Calculated properties

Calculations on TiAuGa (F-43m) (-3.6% biaxial strain parallel to (001)) with DFT-PBEsol yield a calculated Eg^dir of 0.619 eV.
Calculations on NaCuHgSnS4 (I-4) with DFT-HSE06 yield a calculated Eg^dir of 1.308 eV and a directional harmonic mean hole mass ⟨1/mh*⟩⁻¹ of 0.559 mₑ.
Calculations on CsRbLi2Hg2S4 (Cmm2) with DFT-HSE06 yield a calculated Eg^dir of 3.733 eV.
With HSEsol, we obtain for Mg2HgBe2S5 (I-4m2) (at 1.5 GPa) a calculated Eg^dir of 3.069 eV.
Calculations on BaSeCl (Immm) with r²SCAN+rVV10 yield a calculated Eg^dir of 1.927 eV.
Calculations on K2NaIrH6 (Fm-3m) (-1.6% biaxial strain in the (110) plane) with DFT-HSE06 yield a calculated Eg^dir of 3.946 eV.
When unstrained MgO (rock-salt, Fm-3m) is measured, the band gap is 7.8 eV (approximate). With GW (G0W0@HSE06), we obtain for MgO (Fm-3m) (+1% uniaxial strain along [001]) a calculated Eg^dir of 8.101 eV.
Calculations on SrSnF6 (Fm-3m) with DD-RSH-CAM yield a calculated Eg^dir of 13.62 eV.
With M06-SX, we obtain for Al5P4Sb (Imm2) (lattice parameters set to Ga5P4Sb values) a calculated Eg^dir of 1.135 eV.
With TASK, we obtain for LuScO2S (P4mm) (on the lattice of LaScO2S) a calculated Eg^dir of 4.308 eV.
Calculations on Cs3VO2S2 (Imm2) with PBE0-1/3 yield a calculated Eg^dir of 4.808 eV.
Calculations on ScInAl2N4 (P-4m2) (under 15 GPa) with HLE17 yield a calculated Eg^dir of 2.856 eV.